DFT results

formula & space group & system & theory & remark & result & experimental value \\
\hline
Y3CuGa2Al3 & P-62m & (10-10) surface, 17.9 Å film & r²SCAN+rVV10 & - & surface energy 1.52 J/m² & - \\
HfFe$_4$Ge$_2$ & P4$_2$/mnm & - & DFT (PBEsol) & - & net moment 0.52 μB per atom & - \\
ordered MgGa$_{4.5}$Al$_{0.5}$ & P4/mmm & $\mathrm{Si_{Ga}}$ (site 1 of 4), 1 in 18 & DFT-LDA & - & density of states within about 0.4 eV of the Fermi level 0.380 states/eV per atom & - \\
In2Ga3P2Sb3 & Cm & - & DFT (r2SCAN) & - & lattice constant a 14.12 Å; lattice constant b 4.262 Å; lattice constant c 10.37 Å & - \\
Mg$_4$Cd$_4$Se$_5$Te$_3$ & Pm & $\mathrm{In_{Mg}}$ (site 2 of 4), 1 in 8 & TASK & doubtful & net spin moment of the cell 0.999 μB & - \\
IrCo$_4$Ag$_3$ & P3m1 & - & DFT (r2SCAN) & - & density of states within about 0.2 eV of the Fermi level 0.676 states/eV per atom; spin polarisation near the Fermi level -49.78 %; largest spin moment on one atom 2.067 μB & - \\
Ta$_2$Nb$_5$ & R$\bar{3}$m & (10$\bar{1}$1) slab, 7.9 Å film & DFT-LDA & doubtful: it includes the strain energy of another functional's geometry & surface energy 2.75 J/m² & - \\
MgAg$_8$In$_2$ & C2/m & (100) slab, 14.3 Å film & vdW-DF-C09 & - & density of states within about 0.2 eV of the Fermi level 0.344 states/eV per atom & - \\
SrMg$_2$CrN$_4$ & Pmn2$_1$ & (010) slab, 11.2 Å film & DFT (r2SCAN) & - & calculated band gap 1.53 eV & - \\
InAl3As2Sb2 & P3m1 & - & DFT (PBEsol) & without LO-TO splitting & top optical phonon 339 cm⁻¹ & - \\
Mg3RhAg2 & P-3m1 & - & r²SCAN+D3(BJ)-ATM & - & density of states within about 0.4 eV of the Fermi level 0.307 states/eV per atom & - \\
Sr2PbF6 & Immm & - & DFT (r2SCAN) & - & volume 16.6 Å³ per atom & - \\
Ca$_2$YCu$_2$ & P4/mbm & $\mathrm{O_{i}}^{0}$, 30-atom cell, from the pure elements & r²SCAN-L & doubtful: it includes the strain energy of another functional's geometry & defect formation energy -6.02 eV & - \\
C15 uranium dialuminide & - & - & DFT (r2SCAN) & - & density of states within about 0.4 eV of the Fermi level 1.496 states/eV per atom; spin polarisation near the Fermi level 58.66 %; largest spin moment on one atom 2.408 μB & - \\
rock-salt tantalum carbide & Fm$\bar{3}$m & (001) slab, 11.1 Å film & r²SCAN+rVV10 & doubtful: it includes the strain energy of another functional's geometry & surface energy 2.01 J/m² & TaC (phase not stated): mean surface energy 1.29 J/m² (1373 K) \\
KCdAs & P4/nmm & (100) slab, 6.8 Å film & hybrid DFT (HSE06) & - & calculated band gap 0.80 eV & - \\
Sc$_3$Zn$_4$Al$_2$ & C2/m & - & PET-OMAD-S (machine-learned potential) & - & shear modulus (Hill average) 58.08 GPa; Young's modulus (Hill average) 140.4 GPa; Poisson's ratio (Hill average) 0.209; longitudinal speed of sound in a polycrystal 5.711 km/s; transverse speed of sound in a polycrystal 3.463 km/s; elastic Debye temperature 441.7 K & - \\
HfCrSi & Pnma & (001) slab, 11.7 Å film & DFT (PBEsol) & - & surface energy 2.77 J/m² & - \\
TiClI2 & Ama2 & Zr substituting for Ti, 1 in 8 & r²SCAN+rVV10 & doubtful: the cells may differ in a second way, such as a distortion that only some of them made, so their differences needn't come from the stated change & density of states within about 0.4 eV of the Fermi level 0.378 states/eV per atom; spin polarisation near the Fermi level 68.12 %; largest spin moment on one atom 1.003 μB & - \\
Y5Te & P4/mmm & - & r²SCAN+D3(BJ) & - & volume 30.3 Å³ per atom & - \\
NbRuP & Pnma & (010) slab, 7.4 Å film & r²SCAN+SOC & - & work function 4.43 eV & - \\
SrAuBi & F$\bar{4}$3m & (110) slab, 5.0 Å film & hybrid DFT (HSE06) & - & ionization potential 2.98 eV & - \\
Pb$_2$SnS$_2$Se & P1 & - & DFT (r2SCAN) & - & lattice constant a 6.036 Å; lattice constant b 7.371 Å; lattice constant c 8.546 Å & - \\
SrGeSe3 & C2/m & (001) surface, 18.8 Å film & MS-B86bl & - & ionization potential 4.91 eV & - \\
fcc zirconium & - & $\mathrm{Ti_{Zr}}$, 1 in 27 & rMS-RPBEl & - & density of states within about 0.4 eV of the Fermi level 1.464 states/eV per atom & - \\
lithium niobate-type magnesium titanate & - & $\mathrm{Fe_{Mg}}$, 1 in 8 & r²SCAN+rVV10 & - & substitution energy 3.57 eV & - \\
Ni4Co3In3 & P2/m & - & hybrid DFT (HSE06) & - & calculated band gap 0.00 eV & - \\
VRh$_3$ & P6$_3$/mmc & (0001) slab, 10.7 Å film & hybrid DFT (HSE06) & - & density of states within about 0.2 eV of the Fermi level 0.801 states/eV per atom & - \\
RhBiS & P213 & Pb substituting for Bi, 1 in 8 & MACE-MPA-0 (machine-learned potential) & - & substitution energy 0.36 eV & - \\
RhCu$_5$ & Cmmm & (100) slab, 7.3 Å film & r²SCAN+SOC & - & work function 4.75 eV & - \\
spinel CdIn2O4 & Fd-3m & Co substituting for In, 1 in 8 & hybrid DFT (HSE06) & - & calculated widest gap near the Fermi level 2.499 eV; calculated gap between filled and empty levels 2.499 eV & - \\
Co$_4$Pt$_5$Zn & P4/mmm & (110) slab, 7.6 Å film & DFT (r2SCAN) & - & work function 5.03 eV & - \\